Simulation summary

Pt2LiAg3H4 (C2); PBEsol (remark: doubtful: the cell and its end members may not have kept one structure); energy of mixing from PtAg2H2 and PtLi2H2 in the Immm structure 0.956 meV/atom